DFT results

[r2SCAN meta-GGA] epsilon-FeSi, Si 2p core level, reference: silicon, in space group 227: binding energy below the Fermi energy = 99.29 eV, core-level binding energy shift = 0.50 eV, initial-state contribution to the core-level shift = 0.65 eV, relaxation contribution to the binding energy shift = -0.15 eV
[r2SCAN meta-GGA] B2 CoAl (space group Pm-3m), Al 2p core level, reference: aluminium, in space group 225: binding energy below the Fermi energy = 72.11 eV, core-level binding energy shift = -0.59 eV, initial-state contribution to the core-level shift = -1.17 eV, relaxation contribution to the binding energy shift = 0.58 eV
[r2SCAN meta-GGA] rocksalt NbC (space group Fm-3m), Nb 3d core level, reference: niobium, in space group 229: binding energy below the Fermi energy = 204.14 eV, core-level binding energy shift = 1.84 eV, initial-state contribution to the core-level shift = 1.74 eV, relaxation contribution to the binding energy shift = 0.10 eV
[r2SCAN meta-GGA] orthorhombic ScGe2 (space group Cmcm), Ge 3d core level, reference: germanium, in space group 227: binding energy below the Fermi energy = 28.52 eV, core-level binding energy shift = -0.84 eV, initial-state contribution to the core-level shift = -0.47 eV, relaxation contribution to the binding energy shift = -0.37 eV
[r2SCAN meta-GGA] orthorhombic CoGe2 (space group Cmce), Co 2p core level, reference: CoTe2, in space group 164: binding energy below the Fermi energy = 778.04 eV, core-level binding energy shift = -0.02 eV, initial-state contribution to the core-level shift = 0.12 eV, relaxation contribution to the binding energy shift = -0.14 eV
[r2SCAN meta-GGA] BaZn2 (space group C2/c), Zn 2p core level, reference: zinc, in space group 194: binding energy below the Fermi energy = 1021.29 eV, core-level binding energy shift = -0.51 eV, initial-state contribution to the core-level shift = -0.44 eV, relaxation contribution to the binding energy shift = -0.07 eV
[r2SCAN meta-GGA] antiperovskite Sr3SnO, O 1s core level, reference: IrO2, in space group 136: binding energy below the Fermi energy = 530.07 eV, core-level binding energy shift = 0.07 eV, initial-state contribution to the core-level shift = -0.69 eV, relaxation contribution to the binding energy shift = 0.76 eV
[r2SCAN meta-GGA] four-layer hexagonal BaRuO3, O 1s core level, reference: IrO2, in space group 136: binding energy below the Fermi energy = 529.13 eV, core-level binding energy shift = -0.87 eV, initial-state contribution to the core-level shift = -0.99 eV, relaxation contribution to the binding energy shift = 0.12 eV